Computed values

Calculations on O-site N (NO) (site 4 of 4) in SrCaSn2O6 (Pmn2_1) (site fraction 1/24) with PBEsol (remark: doubtful: the cell isn't fully relaxed) yield a total spin moment per cell of 1 μ_B and a maximum site-projected spin moment of 0.664 μ_B. With r²SCAN, we obtain for a neutral O vacancy (next to 5 Mg and 1 V) in Mg6VZnO8 (P4/mmm) (32-atom cell) a total spin moment per cell of 6 μ_B and a maximum site-projected spin moment of 2.361 μ_B. Calculations on C-site B (BC) (site 2 of 2) in CsCaCO3F (P-62m) (site fraction 1/6) with PBEsol (remark: doubtful: the moment doesn't fit the electron count, so bands are partly filled on this k-mesh) yield a total spin moment per cell of 0.810 μ_B and a maximum site-projected spin moment of 0.097 μ_B. Calculations on F substituting for O (site 1 of 2) in Mn2InTaO6 (R3) (1 in 24) with r2SCAN+rVV10 (remark: doubtful) yield a total spin moment per cell of 0.407 μ_B and a maximum site-projected spin moment of 4.317 μ_B. With HSE06, we obtain for Cu-site Rh (RhCu) in chalcopyrite CuGaS2 (I-42d) (site fraction 1/8) a total spin moment per cell of 2 μ_B and a maximum site-projected spin moment of 1.246 μ_B. Calculations on a neutral Sb vacancy in Cs2K2ZnSb2 (R-3m) (28-atom cell) with r2SCAN+D4 yield a total spin moment per cell of 0.994 μ_B and a maximum site-projected spin moment of 0.079 μ_B. With DD-RSH-CAM, we obtain for a neutral Bi vacancy defect (VBi) (12-fold site) in Ba5Bi2O2 (P4/mmm) (supercell size: 36 atoms) (remark: doubtful) a total spin moment per cell of 1 μ_B. With r²SCAN, we obtain for Zn-site Sb (SbZn) in BaZnP2O7 (P-1) (site fraction 1/4) a total spin moment per cell of 1 μ_B and a maximum site-projected spin moment of 0.243 μ_B. Calculations on S-site P (PS) (site 4 of 6) in CdS (Cm) (site fraction 1/24) with r2SCAN+D4 (remark: doubtful: the moment doesn't fit the electron count, so bands are partly filled on this k-mesh) yield a total spin moment per cell of 0.778 μ_B and a maximum site-projected spin moment of 0.292 μ_B. With MS0, we obtain for the neutral H interstitial (H_{i}) in TiCr6P4 (P-6m2) (supercell size: 33 atoms) (remark: doubtful) a total spin moment per cell of 17.12 μ_B. Calculations on Ir-site vanadium in Ca4IrO6 (R-3c) (site fraction 1/4) with r²SCAN yield a total spin moment per cell of 2 μ_B and a maximum site-projected spin moment of 0.447 μ_B. With LDA, we obtain for vanadium-site Sn (Sn_{V}) in LiVN2 (I-42d) (site fraction 1/10) (remark: doubtful: the moment doesn't fit the electron count, so bands are partly filled on this k-mesh) a total spin moment per cell of 0.864 μ_B and a maximum site-projected spin moment of 0.025 μ_B. With LDA, we obtain for a neutral Mg-on-Y antisite defect (MgY) (6-fold site) in MgY2O4 (Imma) (supercell size: 28 atoms) (remark: doubtful: the moment doesn't fit the electron count, so bands are partly filled on this k-mesh) a total spin moment per cell of 0.790 μ_B and a maximum site-projected spin moment of 0.096 μ_B. Calculations on a neutral Cu vacancy defect (VCu) in CsNa2CuO2 (I4/mmm) (supercell size: 30 atoms) with N12 (remark: doubtful) yield a total spin moment per cell of 0.260 μ_B and a maximum site-projected spin moment of 0.141 μ_B. Calculations on Mo substituting for Sn in rutile SnO2 (P42/mnm) (1 in 8) with PBEsol (remark: doubtful: the moment doesn't fit the electron count, so bands are partly filled on this k-mesh) yield a total spin moment per cell of 1.626 μ_B and a maximum site-projected spin moment of 1.270 μ_B. With r²SCAN, we obtain for a neutral vanadium interstitial in Ta2NbVO10 (Amm2) (supercell size: 28 atoms) a total spin moment per cell of 5 μ_B and a maximum site-projected spin moment of 1.589 μ_B. With PBEsol, we obtain for Ge-site In (InGe) in PbGeP2O8 (C2/c) (site fraction 1/4) (remark: doubtful: the moment doesn't fit the electron count, so bands are partly filled on this k-mesh) a total spin moment per cell of 0.841 μ_B and a maximum site-projected spin moment of 0.053 μ_B. Calculations on a neutral K interstitial (K_{i}) in KInW2O8 (P-3m1) (supercell size: 36 atoms) with LDA (remark: doubtful) yield a total spin moment per cell of 0.479 μ_B and a maximum site-projected spin moment of 0.040 μ_B. With optPBE-vdW, we obtain for Cu-site Ni (NiCu) in K2CuP (Cmcm) (site fraction 1/8) a total spin moment per cell of 1 μ_B and a maximum site-projected spin moment of 0.605 μ_B. With r2SCAN+rVV10, we obtain for Ta-site P (PTa) in Mn2Ta2O7 (C2/m) (site fraction 1/6) (remark: not the ground state) a total spin moment per cell of 30 μ_B and a maximum site-projected spin moment of 4.373 μ_B. With MS0, we obtain for a neutral Mn-on-Ag antisite in AgMnBr3 (C2/m) (30-atom cell) a total spin moment per cell of 34 μ_B and a maximum site-projected spin moment of 4.522 μ_B. With OFR2, we obtain for P-site Sn (SnP) in Sr2P2O7 (C2/m) (x_Sn = 25%) a total spin moment per cell of 1 μ_B and a maximum site-projected spin moment of 0.149 μ_B. Calculations on Zn substituting for Sn in Ca2SnO4 (Pbam) (1 in 4) with AM05 (remark: doubtful: the moment doesn't fit the electron count, so bands are partly filled on this k-mesh) yield a total spin moment per cell of 1.751 μ_B and a maximum site-projected spin moment of 0.258 μ_B. With PBEsol, we obtain for Li-site Mn (MnLi) in α-Li2O (site fraction 1/32) (remark: doubtful) a total spin moment per cell of 4 μ_B.